First-principles data

DFT-r2SCAN gives AgLi$_3$Cl$_4$ (R3m, no. 160) (under biaxial strain of +1% in the (0001) plane) (remark: without LO-TO splitting) a highest Γ-point phonon frequency of 412 cm-1.

PET-OMat-S (machine-learned potential) predicts that Ti6NiAs2 (P-62m) (remark: without LO-TO splitting) has a highest Γ-point phonon frequency of 296 cm-1.

DFT-PBEsol predicts that Li$_2$CaSiSTe$_3$ (Cm, no. 8) (remark: without LO-TO splitting) has a highest Γ-point phonon frequency of 493 cm-1.

PET-OMat-S (machine-learned potential) gives BiTlLi$_2$Br$_6$ (R$\bar{3}$, no. 148) (remark: without LO-TO splitting) a highest Γ-point phonon frequency of 227 cm-1.

DFT-PBEsol predicts that Hg$_3$MgTe$_4$ (Amm2, no. 38) (fixed CdHg$_3$Te$_4$ cell) (remark: without LO-TO splitting) has a highest Γ-point phonon frequency of 243 cm-1.

PET-OMat-S (machine-learned potential) predicts that MoVN$_2$ (P312, no. 149) (remark: without LO-TO splitting) has a highest Γ-point phonon frequency of 612 cm-1.

MACE-MPA-0 (machine-learned potential) gives Tl$_2$LaRbBr$_6$ (R3, no. 146) (remark: without LO-TO splitting) a highest Γ-point phonon frequency of 144 cm-1.

rev-vdW-DF2 gives AlB$_2$N$_3$ (Cm, no. 8) (remark: without LO-TO splitting) a highest Γ-point phonon frequency of 1291 cm-1.